Computed values

* Al3Zr (zirconium trialuminide) (space group Pm-3m, No. 221), 0.2 at.% Zr-rich: r2SCAN + transition-state theory with r2SCAN vibrations (remark: this method missed its lab check on diffusion in compounds; a lower path may exist) Arrhenius activation energy at 300 °C of the net-transport (not tracer) diffusivity of whole formula units 1.44 eV, log10 of the net-transport (not tracer) diffusivity of whole formula units in cm²/s at 100 °C -24.4, log10 of the net-transport (not tracer) diffusivity of whole formula units in cm²/s at 300 °C -17.6, log10 of the net-transport (not tracer) diffusivity of whole formula units in cm²/s at 400 °C -15.7, prefactor of the net-transport (not tracer) diffusivity of whole formula units 1e-05 cm²/s, activation volume of the net-transport (not tracer) diffusivity of whole formula units 0.74 atomic volumes
* amorphous In-Ga-Zn-O (In:Ga:Zn = 1:1:4), In atom (neighbours O at 2.11, 2.18, 2.21, 2.21, 2.22 and 2.53 Å; nearest metal Zn at 2.91 Å; 3.64 Å from the defect) at an O vacancy holding one H (charge 0; as H on metal; the missing O was bonded to 2 In and 2 Zn; nearest metals In at 1.9 Å, In at 2.2 Å, Zn at 2.3 Å, Zn at 2.5 Å and In at 3.5 Å): HSE06 on r2SCAN geometries (remark: not checked against measurements; a learned potential made the glass; it may ionize in a larger cell; this method's Ga and In couplings were 30 to 70% too small in two measured radicals; the isotropic part lacks core polarization; this form is never the stable one in HSE06) isotropic ¹¹⁵In hyperfine coupling 39.2 MHz, principal ¹¹⁵In hyperfine value (smallest in size) 37.9 MHz, principal ¹¹⁵In hyperfine value (middle in size) 38.2 MHz, principal ¹¹⁵In hyperfine value (largest in size) 41.5 MHz
* fourth transition state in the aqueous cleavage of the Si-N bond of Si(NH2)F2-N(SiH3)2 (a cluster model of silicon nitride) by H3PO4, 3 further explicit waters, etchant at 1 mol/L, associative path; at this point: H transfer: B3LYP-D4/C-PCM Si-N distance (bond to the leaving group) 1.889 Å, magnitude of the imaginary frequency 794 cm-1
* GaMe3 adsorbed on a free monolayer of h-BN, adsorbed as the whole molecule, 0.74 per square nanometre: r2SCAN+rVV10 (remark: not checked against measurements) adsorption energy (negative if bound) -0.53 eV
* t-Hf0.5Zr0.5O2:Gd (P42/nmc) with 6.25% Gd on the cation sublattice and 1.56% charge-compensating V_O on the O sublattice, epitaxially strained to the (111) plane of the polar phase at -3% biaxial strain, in its own lowest-energy orientation, single Hf15Zr15Gd2O63 SQS: PBEsol (remark: not checked against measurements; the tetragonal cell is distorted, and is tetragonal only on average) mean optical permittivity 5.19
* aqueous conversion of [WO2(C2H4O2)2(OH)2] (distorted octahedral, singlet, ligand bound by 2 carboxyl O, protonated at carboxyl O ×2) to [WO2(C2H3O2)(C2H4O2)(OH)] (octahedral, singlet, ligand bound by 3 carboxyl O, protonated at carboxyl O), balanced by liquid water; ligand, in any protonation state: acetate: PBE0-D3(BJ)/SMD//B3LYP-D4 with no outer waters (remark: not checked against measurements) standard Gibbs energy change at 25 °C 7.8 kJ/mol
* α-cristobalite SiO2(101) with 4.9 F per nm², etch step (*O)SiF3 + HF(g) + HF(g) → *OH + HF(g) + SiF4(g) (HF breaking the last Si-O back bond, with a second HF as the proton's relay; once the site has reacted with 2 HF), 1.63 nm² cell: HSE06-D3(BJ)//r2SCAN+rVV10 with a ωB97M-V cluster correction (remark: r2SCAN+rVV10 missed its lab check on barriers; a lower adsorbed state, with the proton already passed, may exist) activation barrier (from the adsorbed state) 1.43 eV
* the gas-phase reaction Al(CH3CH(CH2)CH3)2(iPr-amd) → Al(CH3CH(CH2)CH3)(iPr-amd)(CH3) + CH3CHCH2, iPr-amd: N,N'-diisopropylacetamidinate: transition-state theory on ωB97M-V//PBE0-D3(BJ) with Lindemann falloff (remark: this method missed its lab check on main-group rates) log10 of the rate constant in s⁻¹ (300 °C, in 100 Pa of N2) -8.8
* a-InZnO (In:Zn = 5:1), In atom (with a share of the trapped electrons; neighbours O at 2.16, 2.18, 2.26, 2.33 and 2.62 Å; nearest metal In at 2.76 Å; 2.53 Å from the defect) at interstitial H (charge -1; as a hydroxyl; nearest metals In at 2.5 Å, In at 2.6 Å, In at 2.6 Å, In at 2.7 Å and In at 3.0 Å): HSE06 on r2SCAN geometries (remark: such values missed their lab check, which had only other elements; a learned potential made the glass; it may ionize in a larger cell; metals trap two of the electrons, and in HSE06 such forms are almost never as stable as charge +1; includes a lasting rearrangement of the glass) quadrupole coupling C_Q of ¹¹⁵In -331 MHz, field-gradient asymmetry η 0.37
* gaseous Zr(CF3)Cl3, name: trichloro(trifluoromethyl)zirconium: binary-encounter-Bethe (BEB) theory on Hartree-Fock orbitals with an ωB97M-V threshold (remark: not checked against measurements; Hartree-Fock's electronic state may differ from DFT's) total electron-impact ionization cross section at 12 eV 0.0541 Å², total electron-impact ionization cross section at 15 eV 0.759 Å², total electron-impact ionization cross section at 20 eV 3.99 Å², total electron-impact ionization cross section at 30 eV 9.12 Å², total electron-impact ionization cross section at 50 eV 14.0 Å², total electron-impact ionization cross section at 70 eV 15.5 Å²
* bare Mo(110), one impact of a neutral 5 eV Cl atom, incident along the normal, aimed at a point 0.1 Å from the highest Mo atom, on a line that passes 0.10 Å from Mo at the top and 1.47 Å from Mo 2.1 Å below the top, slab at 0 K, depths below the host's highest atom, negative above it: r2SCAN molecular dynamics (remark: one trajectory, not a mean) depth of the projectile (at 1.3 fs) -3.52 Å, depth of the projectile (at 11.2 fs) -2.89 Å, depth of the projectile (at 20.5 fs) -2.26 Å, depth of the projectile (at 31.4 fs) -1.68 Å, depth of the projectile (at 37.1 fs) -1.71 Å, depth of the projectile (at 53.1 fs) -2.32 Å
* SrTiO3–LaAlO3 perovskite superlattice with (110) orientation, 3 and 1 cation planes in turn, stress-free, space group Pmma, pseudocubic axes a ≤ b, single domain at 0 K and fixed strain: PBEsol (remark: the same calculation in r2SCAN+rVV10 missed its lab check; its symmetry isn't settled; omits the quantum motion that keeps real SrTiO3 non-polar) lowest principal static permittivity 79.4, middle principal static permittivity 108, highest principal static permittivity 208
* N-doped amorphous In-Zn-O (one N_O, In:Zn = 1:1), O site, d(O–In) = 2.10, 2.14, 2.17, 2.18 Å in the pristine structure: r²SCAN (remark: a learned potential made the glass; not checked against measurements, and a related check on crystals missed; the RPA puts such levels lower in energy; one site in one model) transition level below conduction band (+1/-1) 0.26 eV
* amorphous MoO3 with 4.1 OH per nm² (a model of molybdenum's native oxide), carrying the product of O-H* + MoO2Cl2 → O-MoO2Cl* + HCl, reaction MoO2Cl* + H2 → MoHO2* + HCl, in-plane cell area 1.46 nm², pressure of the gas 10 Pa: transition-state theory on r2SCAN+rVV10 (remark: not checked against measurements; an approximate top, which may be no true saddle; one patch of a glass that a learned potential made; the precursor's own reaction is doubtful; with estimated vibrations) Arrhenius activation energy of the reaction from the adsorbed state (250 °C) 1.21 eV, log10 of the prefactor of the reaction from the adsorbed state in s⁻¹ (250 °C) 9.4, log10 of the rate constant of the reaction from the adsorbed state in s⁻¹ (250 °C) -2.3, log10 of the reverse rate constant in s⁻¹ (250 °C) 10.0, log10 of the reaction probability per collision (250 °C) -14.4
* LaCl3 surface with (10-10) orientation, reaction La(py)* + pyridine(g) → La(py)2* (py = pyridine) at a top La atom (originally bonded to 8 Cl), in-plane supercell area: 1.96 nm2: r2SCAN+rVV10 (remark: not checked against measurements; a state may be metastable) reaction energy of the ligand's uptake -0.48 eV
* penetration of atomic carbon into the silicon-terminated (112) surface of tetragonal-phase WSi2, C coverage 1.2 atoms/nm², from the most stable surface site to the most stable subsurface site up to 2.15 Å deep: BEEF-vdW + harmonic transition-state theory on rescaled rev-vdW-DF2 geometries and vibrations (remark: not checked against measurements; a lower route may have been missed) log10 of the rate constant in s⁻¹ (200 °C) 0.2, log10 of the rate constant in s⁻¹ (300 °C) 2.5, log10 of the rate constant in s⁻¹ (400 °C) 4.1
* interstitial H in amorphous In-Ga-Zn-O with an In:Ga:Zn atomic ratio of 5:1:3, 6-site mean, nearest metal neighbours of the hydroxyl O: 2 In, 1 Zn: HSE06 (remark: a learned potential made the glass; not checked against measurements) lowest single-hop barrier (charge +1, the proton moves to another O) 0.92 eV
* amorphous Ga-Zn oxide (Ga:Zn = 1:5), O atom (bonded to 4 Zn; 2.79 Å from the defect) at an O vacancy holding one H (charge -1; as H on metal; the missing O was bonded to 1 Ga and 3 Zn; nearest metals Zn at 1.4 Å, Zn at 1.9 Å, Zn at 2.0 Å, Ga at 2.3 Å and Zn at 3.3 Å): HSE06 on r2SCAN geometries (remark: such values missed their lab check; a learned potential made the glass; it may ionize in a larger cell; metals trap two of the electrons, and in HSE06 such forms are almost never as stable as charge +1) quadrupole coupling C_Q of ¹⁷O 1.67 MHz
* lithium interstitial in hydrogenated SiCN glass, 21 at.% hydrogen, q = 0, mean over supercells: HSE06 on r2SCAN geometries (remark: not checked against measurements; the glass is a bond-switching model; charge or spin leaves the guest in some cells; the guest binds to a flaw of the glass in some cells) barrier to migrate 10 Å from its lowest site 1.29 eV
* solid C14H42Si7 (SMILES C[Si](C)(C)[Si]1([Si](C)(C)C)[Si](C)(C)[Si](C)(C)[Si](C)(C)[Si]1(C)C), molecular crystal, C2, Z = 2 (primitive cell): PBE0-D4//rev-vdW-DF2 (remark: the same calculation in rev-vdW-DF2 missed its lab check on differences between like compounds) static sublimation energy (no vibrations) 102.2 kJ/mol, sublimation enthalpy at 298 K (estimated as the static energy minus 2RT) 97.3 kJ/mol, D4 dispersion part of the static sublimation energy 125.6 kJ/mol
* hydroxylated monoclinic ZrO2(-111) with 4.5 bridging OH nm⁻², reaction O-H* + butanal → O-(butanal·H)*, in-plane cell area 1.33 nm², pressure of the gas 10 Pa: transition-state theory on r2SCAN+rVV10 (remark: this method missed its lab check on sticking probabilities; includes a rearrangement of the surface) log10 of the prefactor of the reaction from the adsorbed state in s⁻¹ (250 °C) 11.8, log10 of the rate constant of the reaction from the adsorbed state in s⁻¹ (250 °C) 6.4
* a single Rh adatom on Rh(111) with In in a quarter of its top layer: r2SCAN+rVV10 (remark: this method missed its lab check on metal adatoms; the slab's magnetism may be an artefact; the added element's arrangement is assumed) adsorption energy from the free atom (negative if bound) -4.227 eV
* gas-phase silylation reaction TiBr4 + SiH4 → Ti(SiH3)Br3 + HBr: ωB97X-D3(BJ) Ti-Si distance (new bond in the first product) 2.50 Å, Ti-Si Mayer bond order (new bond in the first product) 0.96, Hirshfeld charge on the Ti in the first product 0.27 e, H-Br distance (new bond in the second product) 1.42 Å, H-Br Mayer bond order (new bond in the second product) 0.99
* coincidence interface of Ir(111) with Al-terminated α-Al2O3(0001), 3:1 coincidence cell, rotation angle 30°, Al2O3 strained by -1.1% and -1.1%: r²SCAN (remark: this method missed its lab check; an idealized interface) work of adhesion 1.23 J/m²
* Ta (space group Im-3m), Rh on Ta's site: PBEsol (remark: this method missed its lab check) isotropic principal value of the elastic dipole (positive if it expands the crystal) -6.5 eV
* Ga3≡N• dangling bond near the Si3N4/polar Al0.25Ga0.75N interfaces, 0.9 Å into the Al0.25Ga0.75N from interface 2, the N face, (000-1), of Al0.25Ga0.75N against Si3N4, total charge 0, reaction: N-H + H′2 → N-H′ + HH′: HISS (remark: one path at one site in one model; an end point may not be fully relaxed; the path dips below its end; not checked against measurements) reaction energy (final less initial state) 0.00 eV
* t-HfO2:Yb (P42/nmc) with 6.25% Yb on the cation sublattice and 1.56% charge-compensating V_O on the O sublattice, fully relaxed, single Hf30Yb2O63 SQS: r2SCAN+rVV10 (remark: not checked against measurements) shortest edge of the pseudocubic cell 5.061 Å, middle edge of the pseudocubic cell 5.066 Å, longest edge of the pseudocubic cell 5.150 Å
* amorphous In-Ga-Zn-O (In:Ga:Zn = 2:1:2), O atom (bonded to 1 In and 3 Zn at 1.95 to 2.10 Å), quenched structure 4, no defects: HSE06 on r2SCAN geometries (remark: such values missed their lab check; a learned potential made the glass) quadrupole coupling C_Q of ¹⁷O -2.20 MHz
* α-tin monoxide, aluminum-for-tin substitution: DD-RSH-CAM (remark: this method missed its lab check) highest stable charge 1 e, lowest stable charge 0.00 e
* Cu (copper) (space group Fm-3m, No. 225), substitutional-interstitial Mo-B pair (Mo on the Cu site), 108-site cell, d_pair = 2.29 Å, 3 host neighbors in common, CN(B–Cu) = 6: r²SCAN (remark: not checked against measurements; the lone B has another site of nearly the same energy) binding energy (positive if they attract) 0.529 eV
* the reaction MoHCp2* → MoCp2* + H* on Si-terminated tetragonal MoSi2(112): r2SCAN+rVV10//rev-vdW-DF2 (remark: this method puts whole depositions too far uphill) reaction energy (each species adsorbed separately) -0.46 eV
* S substituting for Ru at the metastable form of the coincidence interface of RuAl(110) with O-terminated α-quartz SiO2(0001), substituting on the most compressed Ru site, one solute atom per 1.26 nm², matched at 10:6 surface cells, rotated by 0°, SiO2 strained by 1.1% and -1%: r²SCAN (remark: not checked against measurements; an idealized interface, with no sites tried inside the SiO2; the partner has distorted; the clean interface may be only metastable; a lower, rearranged form isn't counted; the host has moments that may be an artifact; the interface was relaxed in a higher electronic state; the solute relaxes over 1 Å off that site) segregation energy from a substitutional site in bulk RuAl (negative if bound) -1.62 eV